Formula	Space group	Case	Theory	Result
ordered ZnTe0.5S0.5	P-4m2, tetragonal	-	PBEsol, with HSE06's band energies	acoustic-phonon resistivity share ρ_ac/ρ for electrons (nearest 5%) 0.00 %; electron momentum scattering time 63 fs; electron mobility μ_e along the most favorable axis, from full electron–phonon matrix elements 590 cm²/Vs; thermopower magnitude at an electron density of 10¹⁸ cm⁻³ from the same model 240 μV/K; electron density-of-states effective mass (HSE06) 0.19 m_0; in-plane (basal) mobility of electrons in a uniaxial crystal 540 cm²/Vs
CsErO2	P63/mmc	-	PBEsol, with HSE06's band energies	acoustic-phonon resistivity share ρ_ac/ρ for electrons (nearest 5%) 5 %; electron momentum scattering time 14 fs; electron mobility μ_e along the most favorable axis, from full electron–phonon matrix elements 63 cm²/Vs; thermopower magnitude at an electron density of 10¹⁸ cm⁻³ from the same model 450 μV/K; electron density-of-states effective mass (HSE06) 1.13 m_0; in-plane (basal) mobility of electrons in a uniaxial crystal 63 cm²/Vs
ordered Sr0.75Ca0.25O	Pm-3m, cubic	-	PBEsol, with HSE06's band energies	acoustic-phonon resistivity share ρ_ac/ρ for electrons (nearest 5%) 0.00 %; electron momentum scattering time 9 fs; electron mobility μ_e along the most favorable axis, from full electron–phonon matrix elements 27 cm²/Vs; thermopower magnitude at an electron density of 10¹⁸ cm⁻³ from the same model 470 μV/K; electron density-of-states effective mass (HSE06) 1.21 m_0; electron mobility weighted by the density-of-states effective mass to the power 3/2 36 cm²/Vs
ordered Mg0.25Zn0.75Te	I-42m, tetragonal	-	PBEsol, with HSE06's band energies	acoustic-phonon resistivity share ρ_ac/ρ for electrons (nearest 5%) 5 %; electron momentum scattering time 72 fs; electron mobility μ_e along the most favorable axis, from full electron–phonon matrix elements 880 cm²/Vs; thermopower magnitude at an electron density of 10¹⁸ cm⁻³ from the same model 220 μV/K; electron density-of-states effective mass (HSE06) 0.14 m_0; in-plane (basal) mobility of electrons in a uniaxial crystal 880 cm²/Vs
Zn4O3Se	I-42m, tetragonal	-	PBEsol, with HSE06's band energies	acoustic-phonon resistivity share ρ_ac/ρ for electrons (nearest 5%) 10 %; electron momentum scattering time 70 fs; electron mobility μ_e along the most favorable axis, from full electron–phonon matrix elements 670 cm²/Vs; thermopower magnitude at an electron density of 10¹⁸ cm⁻³ from the same model 230 μV/K; electron density-of-states effective mass (HSE06) 0.19 m_0; in-plane (basal) mobility of electrons in a uniaxial crystal 610 cm²/Vs
defect chalcopyrite Ga2HgS4	I-4, tetragonal	-	PBEsol, with HSE06's band energies	acoustic-phonon resistivity share ρ_ac/ρ for electrons (nearest 5%) 5 %; electron momentum scattering time 33 fs; electron mobility μ_e along the most favorable axis, from full electron–phonon matrix elements 270 cm²/Vs; thermopower magnitude at an electron density of 10¹⁸ cm⁻³ from the same model 270 μV/K; electron density-of-states effective mass (HSE06) 0.22 m_0; in-plane (basal) mobility of electrons in a uniaxial crystal 270 cm²/Vs
Si2BP	I-42d, tetragonal	-	PBEsol, with HSE06's band energies	acoustic-phonon resistivity share ρ_ac/ρ for electrons (nearest 5%) 20 %; electron momentum scattering time 180 fs; electron mobility μ_e along the most favorable axis, from full electron–phonon matrix elements 1500 cm²/Vs; thermopower magnitude at an electron density of 10¹⁸ cm⁻³ from the same model 380 μV/K; electron density-of-states effective mass (HSE06) 0.59 m_0; in-plane (basal) mobility of electrons in a uniaxial crystal 1500 cm²/Vs
BaCaBr4	P2/c	-	PBEsol, with HSE06's band energies	acoustic-phonon resistivity share ρ_ac/ρ for electrons (nearest 5%) 0.00 %; electron momentum scattering time 8 fs; electron mobility μ_e along the most favorable axis, from full electron–phonon matrix elements 39 cm²/Vs; thermopower magnitude at an electron density of 10¹⁸ cm⁻³ from the same model 350 μV/K; electron density-of-states effective mass (HSE06) 0.35 m_0; acoustic-phonon contribution to the hole resistivity, to the nearest 5% 0.00 %
Cd2K3SbO6	C2/m, monoclinic	-	PBEsol, with HSE06's band energies	acoustic-phonon resistivity share ρ_ac/ρ for electrons (nearest 5%) 0.00 %; electron momentum scattering time 20 fs; electron mobility μ_e along the most favorable axis, from full electron–phonon matrix elements 110 cm²/Vs; thermopower magnitude at an electron density of 10¹⁸ cm⁻³ from the same model 310 μV/K; electron density-of-states effective mass (HSE06) 0.35 m_0; electron mobility weighted by the density-of-states effective mass to the power 3/2 20 cm²/Vs
CdSiP2	I-42d	-	PBEsol, with HSE06's band energies	acoustic-phonon resistivity share ρ_ac/ρ for electrons (nearest 5%) 20 %; electron momentum scattering time 110 fs; electron mobility μ_e along the most favorable axis, from full electron–phonon matrix elements 630 cm²/Vs; thermopower magnitude at an electron density of 10¹⁸ cm⁻³ from the same model 320 μV/K; electron density-of-states effective mass (HSE06) 0.36 m_0; acoustic-phonon contribution to the hole resistivity, to the nearest 5% 10 %
SrAuO2	C2/m	-	PBEsol, with HSE06's band energies	acoustic-phonon resistivity share ρ_ac/ρ for electrons (nearest 5%) 0.00 %; electron momentum scattering time 11 fs; electron mobility μ_e along the most favorable axis, from full electron–phonon matrix elements 54 cm²/Vs; thermopower magnitude at an electron density of 10¹⁸ cm⁻³ from the same model 460 μV/K; electron density-of-states effective mass (HSE06) 1.11 m_0; electron mobility weighted by the density-of-states effective mass to the power 3/2 40 cm²/Vs
AlInO3	P63/mmc, hexagonal	-	PBEsol, with HSE06's band energies	acoustic-phonon resistivity share ρ_ac/ρ for electrons (nearest 5%) 0.00 %; electron momentum scattering time 54 fs; electron mobility μ_e along the most favorable axis, from full electron–phonon matrix elements 330 cm²/Vs; thermopower magnitude at an electron density of 10¹⁸ cm⁻³ from the same model 290 μV/K; electron density-of-states effective mass (HSE06) 0.30 m_0; acoustic-phonon contribution to the hole resistivity, to the nearest 5% 10 %
ordered ZnTe0.5Se0.5	P-4m2, tetragonal	-	PBEsol, with HSE06's band energies	acoustic-phonon resistivity share ρ_ac/ρ for electrons (nearest 5%) 0.00 %; electron momentum scattering time 79 fs; electron mobility μ_e along the most favorable axis, from full electron–phonon matrix elements 960 cm²/Vs; thermopower magnitude at an electron density of 10¹⁸ cm⁻³ from the same model 220 μV/K; electron density-of-states effective mass (HSE06) 0.14 m_0; in-plane (basal) mobility of electrons in a uniaxial crystal 910 cm²/Vs
K2AgP	Cmcm	-	PBEsol, with HSE06's band energies	acoustic-phonon resistivity share ρ_ac/ρ for electrons (nearest 5%) 0.00 %; electron momentum scattering time 15 fs; electron mobility μ_e along the most favorable axis, from full electron–phonon matrix elements 120 cm²/Vs; thermopower magnitude at an electron density of 10¹⁸ cm⁻³ from the same model 390 μV/K; electron density-of-states effective mass (HSE06) 0.49 m_0; electron mobility weighted by the density-of-states effective mass to the power 3/2 24 cm²/Vs
MgKP	P4/nmm, tetragonal	-	PBEsol, with HSE06's band energies	acoustic-phonon resistivity share ρ_ac/ρ for electrons (nearest 5%) 0.00 %; electron momentum scattering time 28 fs; electron mobility μ_e along the most favorable axis, from full electron–phonon matrix elements 230 cm²/Vs; thermopower magnitude at an electron density of 10¹⁸ cm⁻³ from the same model 270 μV/K; electron density-of-states effective mass (HSE06) 0.22 m_0; acoustic-phonon contribution to the hole resistivity, to the nearest 5% 5 %
ZrGe2O6	P-31m	carriers: electrons	PBEsol, with HSE06's band energies	acoustic-phonon resistivity share ρ_ac/ρ for electrons (nearest 5%) 5 %; electron density-of-states effective mass (HSE06) 3.77 m_0